HSE06 on r²SCAN geometries run on a-InGaZnO₄ (low density, 5.24 g/cc), O atom (bonded to 2 Ga and 1 Zn; 3.03 Å from the defect) at an O vacancy holding one H (charge +1; as H on metal; the missing O was bonded to 2 Ga and 1 Zn; nearest metals Ga at 1.7 Å, Ga at 1.8 Å, Zn at 3.4 Å, Ga at 3.9 Å and In at 3.9 Å) (remark: such values missed their lab check; a learned potential made the glass) finished: ¹⁷O quadrupole coupling constant (C_Q) = 4.83 MHz